Simulation summary

With MACE-MPA-0 (machine-learned potential), we obtain for a neutral nitrogen-site vacancy (next to 1 Ge and 2 Si) in ordered Ge0.5Si2.5N4 (I-4, #82) (28-atom supercell, referenced to the pure elements) a formation energy E_f of 3.3 eV.
Calculations on a neutral titanium interstitial in TiS2 (P-3m1, #164) (Ti-rich environment, 27 atoms per supercell) with PBE+D3(BJ) yield a formation energy E_f of -3.0 eV.
Calculations on a 2D slab of Mg2ZnCl6 (C2/m, #12) (1 monolayer) with PBE+D3 yield an ionization potential (IP) of 7.9 eV.
Calculations on the (110) surface of zinc-blende SiGe (F-43m) (9.8 Å film, hydrogen-capped) with PW91+SOC yield a CBM depth below vacuum of 3.5 eV.
Calculations on ordered Sn0.5Ge0.5O2 (P2, #3) with HSE06@PBE yield a computed energy band gap of 3.9 eV.
Calculations on a substitutional selenium impurity at the nitrogen site (site 2 of 4) in Ti4HfCN4 (R3m, #160) (8.33% Se doping) with rev-vdW-DF2 yield a density of states within about 0.4 eV of the Fermi energy of 0.395 states/eV per atom.
With PBEsol, we obtain for Ta4Nb2N3 (C2/m, #12) a density of states within about 0.4 eV of the Fermi energy of 0.390 states/eV per atom.
Calculations on the scheelite-type PbMoO4(001) surface (slab thickness = 12.0 Å) with PBE (remark: doubtful: it includes the strain energy of another functional's geometry) yield an E_surf of 0.2 J/m^2.